## TiS₃ (space group No. 11)
r²SCAN+D3(BJ) results
mean spacing of the layers: 8.709 Å